With DFT-r2SCAN, we obtain for SrMgBe2F8 [C2/m] a distance to the convex hull of 31 meV/atom, a cohesion energy of 5.28 eV/atom and a ρ_calc of 3.13 g/cc.